PBEsol run on Au (Fm-3m, #225), off-center substitutional O at the Au site (remark: not checked against measurements) finished: formation energy relative to that of O's most stable site = 0.03 eV
HSE06 on r2SCAN+rVV10 geometries run on tetragonal ZrO2 (P42/nmc) whose cation sites are 12.5% Al and 6.25% Ge and whose O sites are 3.12% vacant for charge compensation, stress-free, one quasi-random Zr26Al4Ge2O62 cell (remark: not checked against measurements; the tetragonal cell is distorted, and is tetragonal only on average) finished: calculated band gap (counting any defect levels) = 5.3 eV
r2SCAN+rVV10 run on borosilicate glass with an atomic ratio B:Si = 4:15 (modeled as Si30B8O72), reaction Si-O + HF → Si-F + H-O of one molecule with one Si-O bond, at one 1.63 Å bond picked for a low transition state, with the attacked Si bonded to 4 O, and the leaving O to 2 Si at an angle of 133° to the bond, with the molecule beside it, before it reacts (remark: the glass is a bond-switching model) finished: distance from the attacked Si to the leaving O = 1.63 Å, distance from the attacked Si to the molecule's F = 3.16 Å, distance from the molecule's F to the transferred H = 0.95 Å, distance from the leaving O to the transferred H = 3.03 Å
HISS run on interstitial H in amorphous In2O3, 180-atom sample no. 6 (remark: a learned potential made the glass; not checked against measurements) finished: transition level below conduction band (+1/-1, between each charge's most stable site, counting only the hydride at -1) = -0.92 eV, transition level below conduction band (+1/-1, between each charge's most stable site) = -0.78 eV
BEEF-vdW on rescaled rev-vdW-DF2 geometries run on substitutional Ti at the Mo site 1.5 Å below the Si-terminated Mo3Si(110) surface (remark: the same calculation in rev-vdW-DF2 missed its lab check on pure metals) finished: substitution energy (Ti taken from solid Ti, Mo returned to solid Mo) = -0.75 eV, segregation energy (from the like site 4.1 Å deep, negative if this site is favored) = 0.03 eV
LAK on r2SCAN geometries run on amorphous mixed oxide of indium, gallium and zinc in the atomic proportions 5:1:6, O atom (bonded to 1 In and 3 Zn; 2.68 Å from the defect) at an O vacancy holding two H (charge +2; as one H on metal and a hydroxyl; the missing O was bonded to 1 In and 3 Zn; nearest metals Zn at 1.8 Å, In at 2.0 Å, Zn at 2.4 Å, Zn at 2.4 Å and In at 3.6 Å) (remark: such values missed their lab check; a learned potential made the glass; includes a lasting rearrangement of the glass) finished: quadrupole coupling C_Q of ¹⁷O = 2.18 MHz
BEEF-vdW on rev-vdW-DF2 geometries run on clean monoclinic HfO2(001), ordered monolayer of the alcohol C12H26O (R-OH → RO* + H*, R = dodecyl, H* on a surface anion), 3.79 molecules per nm², 1 per cell (remark: this kind of calculation missed its lab check; such changes were mostly too negative) finished: change in work function on coating (the step in the vacuum level, with no band bending) = -1.48 eV
r2SCAN+rVV10 run on otherwise H-passivated Ge(001)-2×1 surface, reaction Si2H6(g) → SiH3* + SiH3* (dissociative adsorption; SiH3 goes to the Ge atom and SiH3 to the Si atom) at the two atoms of one dimer (bare Ge and bare Si), 2.56 nm² cell (remark: not checked against measurements) finished: adsorption energy before reaction (negative if bound) = -0.53 eV, reaction energy (from the separated reactants to the product) = -2.35 eV
rev-vdW-DF2 run on P at a subsurface interstitial site of Al-terminated RuAl(100), 1.4 P atoms/nm², most stable site 2.15 to 4.3 Å deep (remark: metastable, as a structure with a displaced host atom lies over 1 eV lower) finished: largest displacement of a host atom = 0.81 Å, strain energy of the host lattice = 3.70 eV
transition-state theory on r2SCAN+rVV10 run on bare Cu(111), reaction Hf(OtBu)4 → Hf(OtBu)3* + OtBu* (Hf(OtBu)4 = tetrakis(tert-butoxo)hafnium) at a full inhibitor layer of acetylacetone (enol) (bound by Hacac → C5H7O2* + ½ H2; 2.7 per nm²), 1.48 nm² cell, gas at 10 Pa (remark: not checked against measurements; an unconfirmed saddle; the inhibitors move aside, over an unknown barrier; with estimated vibrations) finished: log10 of the prefactor of the reaction from the adsorbed state in s⁻¹ (250 °C) = 12.7, log10 of the rate constant of the reaction from the adsorbed state in s⁻¹ (250 °C) = -4.4
r2SCAN on HSE06 geometries run on diamond cubic Si, substitutional Cl dopant (Cl_Si), charge +2, spin 1/2, about C2v symmetry, nucleus: Si with 4 Si at 2.35 to 2.36 Å, 5.68 Å from the atom with the most spin, mean of 2 alike finished: net spin on the atom (in its Voronoi cell) = 0.005 electrons
rev-vdW-DF2 run on Pt ad-cluster of 5 atoms on a freestanding MoS2 sheet one layer thick, lacking one in 16 of its top S atoms, lowest form found, unreacted with the surface (remark: the same calculation in r2SCAN+rVV10 missed its lab check) finished: energy per atom relative to the bulk metal = 1.34 eV